With PET-OMAD-S (machine-learned potential), we obtain for Sr<sub>2</sub>Ca<sub>2</sub>Pb<sub>2</sub>P<sub>2</sub>BiSb (Cm) an incompressibility of 26 GPa.